Simulation summary

We ran rev-vdW-DF2 on the dissociation of adsorbed CH₃NCCH into adsorbed CH₂NCCH and H on Ru(101̄1) (remark: not checked against measurements) and found that its reaction energy (each species adsorbed separately) is -0.01 eV. When a Si dangling bond (backed by two Si and one O) with added F near the interface of Al2O3 on Si(001) (0.6 Å into the Si from interface 1, the upper (001) face of Si against Al2O3) is calculated with HSE06 (remark: one site in one model; the site was built around H, so may be tight; a lower structure may be missing; not checked against measurements), the binding energy (positive if bound) relative to interstitial F 8.0 Å into the Si (Fermi level at the VBM of Si) is 2.02 eV, the binding energy (positive if bound) relative to interstitial F 8.0 Å into the Si (Fermi level at mid-gap of Si) is 3.14 eV and the binding energy (positive if bound) relative to interstitial F 8.0 Å into the Si (Fermi level at the CBM of Si) is 2.94 eV. We ran r2SCAN+rVV10 on single Mg atom on freestanding monolayer 1H-WSe₂ with a V_W defect (at its adsorption site for approach from above) and found that its Bader charge of Mg is 1.67 e, its Hirshfeld moment of Mg is 0.04 μB, its net spin moment is 2 μB and its shortest Mg-Se distance is 2.60 Å. We ran r2SCAN on an In atom (neighbours O at 2.09, 2.10, 2.15, 2.23 and 2.47 Å; nearest metal Ga at 3.27 Å; 4.6 Å from the defect) at an O vacancy (charge +1; the missing O was bonded to 4 Ga; nearest metals Ga at 1.9 Å, Ga at 2.1 Å, Ga at 2.4 Å, Ga at 2.4 Å and Ga at 3.2 Å) in amorphous In-Ga oxide (In:Ga = 1:5) (remark: not checked against measurements; a learned potential made the glass; this method's Ga and In couplings were 30 to 70% too small in two measured radicals; the isotropic part lacks core polarization; this form is never the stable one in HSE06) and found that its isotropic ¹¹⁵In hyperfine coupling is 106 MHz, its principal ¹¹⁵In hyperfine value (smallest in size) is 104 MHz, its principal ¹¹⁵In hyperfine value (middle in size) is 104 MHz and its principal ¹¹⁵In hyperfine value (largest in size) is 111 MHz. We ran scalar-relativistic r2SCAN on an isolated neutral Ne–Cd atom pair (ΔE = E_pair − ΣE_atom, lowest electronic state identified) (remark: not checked against measurements) and found that its interaction energy (0.5 Å apart) is 954.5 eV, its interaction energy (0.6 Å apart) is 537.3 eV, its interaction energy (0.7 Å apart) is 320.5 eV, its interaction energy (0.8 Å apart) is 200.3 eV, its interaction energy (0.9 Å apart) is 129.8 eV and its interaction energy (1 Å apart) is 85.83 eV. When an O atom (bonded to 1 In and 3 Zn; 3.28 Å from the defect) at interstitial H (charge -1; as a hydroxyl; nearest metals Zn at 2.7 Å, In at 2.8 Å, Ga at 2.8 Å, In at 3.0 Å and Zn at 3.1 Å) in amorphous InGaZnO4 of low density (5.24 g/cm³) is calculated with HSE06 on r2SCAN geometries (remark: such values missed their lab check; a learned potential made the glass; metals trap two of the electrons, and in HSE06 such forms are almost never as stable as charge +1; includes a lasting rearrangement of the glass), the quadrupole coupling C_Q of ¹⁷O is 2.17 MHz. When Si–Si bond cleavage by aqueous HF₂⁻ at the (100)-like Si(OH)₂-Si edge site of the H-terminated Si10 cage cluster (microsolvated by 3 extra waters, 1 mol/L etchant, associative route) is calculated with PBE0-D3(BJ)/SMD//B3LYP-D4 (remark: this method missed its lab check), the Gibbs energy barrier at 25 °C (largest rise from the reactants or any minimum reached first) is 54.0 kJ/mol and the log10 of the Eyring rate per bond in s⁻¹ (25 °C, 1 mol/L of etchant) is 3.3. We ran dielectric-dependent range-separated hybrid r2SCAN on substitutional Re on the Mo site in freestanding MoSi₂N₄ monolayer (remark: a shallow level, mostly set by the cell's size; depends on the cell's size; such values missed their lab check) and found that its transition level above valence band (+1/0) is 2.03 eV, its transition level below conduction band (+1/0) is 0.82 eV and its transition level relative to the vacuum level (+1/0) is -4.00 eV.